Calculated properties

According to r2SCAN meta-GGA, HfO₂ (polar orthorhombic Pca2₁) doped with Cd on 3.12% of the cation sublattice and charge-balanced by vacancies on 1.56% of O sites (stress-free, one quasi-random Hf31CdO63 cell, uniform polarization reversal through the tetragonal structure) (remark: the same calculation in r2SCAN+rVV10 missed its lab check; real films switch at far lower fields) has an intrinsic coercive field from the path's steepest slope (forward) of 16.4 MV/cm and an intrinsic coercive field from the path's steepest slope (backward) of 13.6 MV/cm.
According to r2SCAN meta-GGA, wz-AlN with a cation-site Gd concentration of 33.3% ((0001) film at +1% biaxial strain, one quasi-random Al32Gd16N48 cell, uniform polarization reversal through the layered hexagonal structure) (remark: the same calculation in r2SCAN+rVV10 missed its lab check; real films switch at far lower fields) has an intrinsic coercive field from the path's steepest slope (forward) of 30.3 MV/cm and an intrinsic coercive field from the path's steepest slope (backward) of 30.9 MV/cm.
According to r2SCAN meta-GGA, Ti-doped polar orthorhombic Hf₀.₅Zr₀.₅O₂ (Pca2₁) with Ti on 6.25% of cation sites ((001) film at -3% biaxial strain, one quasi-random Hf15Zr15Ti2O64 cell, uniform polarization reversal with oxygen crossing the cation planes, through Pbcm) (remark: the same calculation in r2SCAN+rVV10 missed its lab check; real films switch at far lower fields) has an intrinsic coercive field from the path's steepest slope (forward) of 16.1 MV/cm and an intrinsic coercive field from the path's steepest slope (backward) of 15.8 MV/cm.
At the DFT-LDA level, wz-ZnO with a cation-site Mg concentration of 25% (stress-free, one quasi-random Zn36Mg12O48 cell, uniform polarization reversal through the layered hexagonal structure) (remark: the same calculation in r2SCAN+rVV10 missed its lab check; real films switch at far lower fields) shows an intrinsic coercive field from the path's steepest slope (forward) of 14.5 MV/cm and an intrinsic coercive field from the path's steepest slope (backward) of 14.6 MV/cm.
According to DFT-LDA, polar orthorhombic (Pca21) HfO2 with Ca on 3.12% of the cation sites and compensating vacancies on 1.56% of the O sites ((111) film at +3% biaxial strain, one quasi-random Hf31CaO63 cell, uniform polarization reversal with oxygen crossing the cation planes, through Pbcm) (remark: the same calculation in r2SCAN+rVV10 missed its lab check; real films switch at far lower fields) has an intrinsic coercive field from the path's steepest slope (forward) of 20.4 MV/cm and an intrinsic coercive field from the path's steepest slope (backward) of 19.8 MV/cm.
According to DFT-LDA, ZnO (wurtzite, [V_O] = 6.25% of O sites, uncompensated) (stress-free, Zn48O45 cell, uniform polarization reversal through the layered hexagonal structure) (remark: the same calculation in r2SCAN+rVV10 missed its lab check; real films switch at far lower fields) has an intrinsic coercive field from the path's steepest slope (forward) of 20.9 MV/cm and an intrinsic coercive field from the path's steepest slope (backward) of 20.9 MV/cm.
According to DFT (PBEsol), Ce-doped polar orthorhombic ZrO₂ (Pca2₁) with Ce on 6.25% of cation sites ((001) film at -1% biaxial strain, one quasi-random Zr30Ce2O64 cell, uniform polarization reversal with oxygen crossing the cation planes, through Pbcm) (remark: the same calculation in r2SCAN+rVV10 missed its lab check; real films switch at far lower fields) has an intrinsic coercive field from the path's steepest slope (forward) of 15.4 MV/cm and an intrinsic coercive field from the path's steepest slope (backward) of 15.3 MV/cm.
According to DFT-LDA, polar orthorhombic (Pca21) Hf0.5Zr0.5O2 with Ce on 6.25% of the cation sites ((111) film at -2% biaxial strain, one quasi-random Hf15Zr15Ce2O64 cell, uniform polarization reversal through the tetragonal structure) (remark: the same calculation in r2SCAN+rVV10 missed its lab check; real films switch at far lower fields) has an intrinsic coercive field from the path's steepest slope (forward) of 8.8 MV/cm and an intrinsic coercive field from the path's steepest slope (backward) of 10.0 MV/cm.
At the DFT-LDA level, ZrO₂ (polar orthorhombic Pca2₁) doped with Cd on 6.25% of the cation sublattice and charge-balanced by vacancies on 3.12% of O sites (stress-free, one quasi-random Zr30Cd2O62 cell, uniform polarization reversal with oxygen crossing the cation planes, through Pbcm) (remark: the same calculation in r2SCAN+rVV10 missed its lab check; real films switch at far lower fields) shows an intrinsic coercive field from the path's steepest slope (forward) of 15.8 MV/cm and an intrinsic coercive field from the path's steepest slope (backward) of 15.8 MV/cm.
At the DFT-LDA level, polar orthorhombic (Pca2_1) Hf₀.₅Zr₀.₅O₂, Gd on 6.25% of cation sites, Ce on 3.12% of cation sites, compensating O vacancies on 1.56% of O sites (stress-free, one quasi-random Zr15Hf14Gd2CeO63 cell, uniform polarization reversal with the polar and spacer layers swapping roles) (remark: the same calculation in r2SCAN+rVV10 missed its lab check; real films switch at far lower fields) shows an intrinsic coercive field from the path's steepest slope (forward) of 9.0 MV/cm and an intrinsic coercive field from the path's steepest slope (backward) of 6.0 MV/cm.
According to DFT-LDA, polar Pca2₁ HfO₂ with cation-site Nb and anion-site N fractions of 3.12% and 1.56% respectively (stress-free, one quasi-random Hf31NbO63N cell, uniform polarization reversal with oxygen crossing the cation planes, through Pbcm) (remark: the same calculation in r2SCAN+rVV10 missed its lab check; real films switch at far lower fields) has an intrinsic coercive field from the path's steepest slope (forward) of 20.9 MV/cm and an intrinsic coercive field from the path's steepest slope (backward) of 20.7 MV/cm.
At the DFT-LDA level, Mo-substituted orthorhombic Pca2_1 ZrO₂ (Mo on 6.25% of cation sites) compensated by vacancies on 3.12% of cation sites (stress-free, one quasi-random Zr29Mo2O64 cell, uniform polarization reversal with oxygen crossing the cation planes, through Pbcm) (remark: the same calculation in r2SCAN+rVV10 missed its lab check; real films switch at far lower fields) shows an intrinsic coercive field from the path's steepest slope (forward) of 16.1 MV/cm and an intrinsic coercive field from the path's steepest slope (backward) of 19.1 MV/cm.